According to r2SCAN+rVV10, bis(ethylcyclopentadienyl)ruthenium adsorbed on a full inhibitor layer of 3-hexyne (bound by hexyne + H* → C6H11*; 3.1 per nm²) on TiN(111) covered by a complete O layer continuing the N sublattice, with H on one third of the O atoms (1.62 nm² cell) (remark: not checked against measurements) has a molecular adsorption energy, E(surface + molecule) − E(surface) − E(molecule) of -0.64 eV. According to r2SCAN+rVV10, bis(cyclopentadienyl)dihydridomolybdenum adsorbed on a full inhibitor layer of acetic acid (bound by AcOH + OH* → C2H3O2* + H2O; 3.4 per nm²) on amorphous SiO2 with 4.1×10¹⁴ OH/cm² (1.45 nm² cell) (remark: not checked against measurements; one patch of a glass that a learned potential made; the slab has a lower form) has a molecular adsorption energy, E(surface + molecule) − E(surface) − E(molecule) of -0.75 eV. At the rev-vdW-DF2//r2SCAN+rVV10 level, tetrakis(dimethylamido)hafnium adsorbed on a full inhibitor layer of butyltrihydroxysilane (bound by Si(nBu)(OH)3 + OH* → SiC4H11O3* + H2O; 4.2 per nm²) on amorphous HfO2 with 6.7×10¹⁴ OH/cm² (1.19 nm² cell) (remark: not checked against measurements; one patch of a glass that a learned potential made; the reference layer relaxed to a lower form) shows a molecular adsorption energy, E(surface + molecule) − E(surface) − E(molecule) of -0.67 eV. According to r2SCAN+rVV10, WOCl4 adsorbed on a full inhibitor layer of (dimethylamino)trimethylsilane (bound by SiMe3(NMe2) → SiC5H14N* + ½ H2; 2.0 per nm²), less one molecule per cell, on bare W(110) (1.48 nm² cell) (remark: not checked against measurements) has a molecular adsorption energy, E(surface + molecule) − E(surface) − E(molecule) of -4.80 eV. At the optB88-vdW//r2SCAN+rVV10 level, AlCl3 adsorbed on a full inhibitor layer of aniline (bound by aniline → C6H6N* + ½ H2; 5.4 per nm²) on bare Cu(111) slab (1.48 nm² cell) (remark: not checked against measurements) shows a molecular adsorption energy, E(surface + molecule) − E(surface) − E(molecule) of -0.78 eV. According to rev-vdW-DF2//r2SCAN+rVV10, H2 adsorbed on a full inhibitor layer of benzaldehyde (bound by benzaldehyde → C7H5O* + ½ H2; 2.5 per nm²) on bare Ru(0001) slab (1.57 nm² cell) (remark: r2SCAN+rVV10 missed its lab check on layers' densities and losses; includes a rearrangement of the surface) has a molecular adsorption energy, E(surface + molecule) − E(surface) − E(molecule) of -0.04 eV. According to ωB97M-V//r2SCAN+rVV10, dicobalt hexacarbonyl tert-butylacetylene adsorbed on amorphous Si3N4 with 4.3 NH2 and 4.3 NH per 100 Å² of surface (1.16 nm² cell) (remark: not checked against measurements; a lower, reacted state exists; its electronic state is in doubt; one patch of a glass that a learned potential made; the slab has a lower form) has a molecular adsorption energy, E(surface + molecule) − E(surface) − E(molecule) of -1.01 eV. According to r2SCAN+rVV10, MoCl5 adsorbed on a full inhibitor layer of pyridine (bound by pyridine → C5H4N* + H*; 2.0 per nm²) on a-MoO3 surface (4.1 OH nm⁻²) representing the native oxide of molybdenum (1.46 nm² cell) (remark: not checked against measurements; includes a rearrangement of the surface; its electronic state is in doubt; one patch of a glass that a learned potential made) has a molecular adsorption energy, E(surface + molecule) − E(surface) − E(molecule) of -2.05 eV.